Calculated properties

We ran PBEsol on intermetallic MnFe8Pt3Pd4 (space group P4mm, #99) (remark: without LO-TO splitting) and found that its top optical phonon is 308 cm-1.